Simulation summary

Zr3Ge3N8 in Imm2, +2% uniaxial strain along [001], other dimensions held by HSE06@PBE -> calculated electronic band gap 1.70 eV
Bi3SbTe6, isolated sheet, +3% biaxial strain in its plane by PBE+D3 -> calculated electronic band gap 0.61 eV
ordered W0.25Mo0.75S2 in Pmm2, +0.75% biaxial strain in the (010) plane by SCAN -> calculated electronic band gap 0.88 eV
Zr2VNb2N5 in R3m by WC -> calculated electronic band gap 0.00 eV
Sc2Ge2O7 in C2/c by r2SCAN meta-GGA -> calculated electronic band gap 4.83 eV
GeF2 in Pnma by PBE0@PBE -> calculated electronic band gap 5.83 eV
YInN2 in P-3m1, at 8 GPa by GLLB-SC -> calculated electronic band gap 2.28 eV
ZrSnS3Se in P3m1 by GW (G0W0@PBE) -> calculated electronic band gap 1.04 eV
cubic HgF2 by r2SCAN+D4 -> calculated electronic band gap 1.50 eV
MgO in P4_2/mnm by revPBE -> calculated electronic band gap 3.66 eV; vs experimental value: MgO (Fm-3m): band gap 7.8 eV (direct)
ordered Sn0.5Ge0.5O in Cm by HSE06@PBE -> calculated electronic band gap 2.30 eV
Hf3NbSe8 in Pm-3m, at 4.5 GPa by DFT (PBEsol) -> calculated electronic band gap 0.00 eV
ordered NiSi0.25Ge0.75 in Pm, +1% biaxial strain in the (100) plane by DFT (PBE) -> calculated electronic band gap 0.00 eV
ordered In0.75Al0.25P0.5As0.5 in Cm, +2% biaxial strain in the (001) plane by HSE06@PBE -> calculated electronic band gap 1.08 eV
Cr3RuCN3 in P3m1 by DFT (PBE) -> calculated electronic band gap 0.00 eV
PtSb2 in P31m, on the lattice of PtBi2 by LAK -> calculated electronic band gap 0.00 eV; vs experimental value: unstrained PtSb2 (pyrite, Pa-3): band gap 0.1 eV (indirect, optical absorption)